{"formula": "a-InGaO (In:Ga = 1:5)", "case": "O atom (bonded to 1 In and 2 Ga; 2.44 Å from the defect) at interstitial H (charge -1; as H on metal; nearest metals Ga at 1.7 Å, Ga at 1.8 Å, Ga at 2.7 Å, Ga at 3.2 Å and Ga at 3.2 Å)", "xc": "r2SCAN meta-GGA", "remark": "not checked against measurements; a learned potential made the glass; usually not the lowest form at this charge; without the cell's charged background, about 0.2 eV higher per unit of positive charge; with the core hole its sign may differ", "initial-state ΔBE(O 1s) vs. the O mean in the defect-free film [eV]": -0.21, "O 1s BE shift (initial state only, same atom, defective minus pristine) [eV]": -0.53}